Computed values

According to r2SCAN, the La-Co-Ni compound LaCo₃Ni₂ in P6/mmm has a closest Co–Co contact distance of 2.45 Å, a closest Co–Ni contact distance of 2.50 Å and a closest La–Ni contact distance of 2.83 Å.
At the r2SCAN level, CaNi2AsN in Cmcm shows a closest Ni–N contact distance of 1.81 Å, a closest Ni–As contact distance of 2.36 Å and a closest Ca–N contact distance of 2.51 Å.
At the r2SCAN level, BaSrAmHfO₆ in P-1 shows a closest Hf–O contact distance of 2.07 Å, a closest Am–O contact distance of 2.17 Å, a closest Sr–O contact distance of 2.55 Å and a closest Ba–O contact distance of 2.69 Å.
According to r2SCAN, Ca4CuAl3 in Pmm2 has a closest Cu–Al contact distance of 2.50 Å, a closest Al–Al contact distance of 2.70 Å, a closest Ca–Cu contact distance of 3.01 Å and a closest Ca–Al contact distance of 3.10 Å.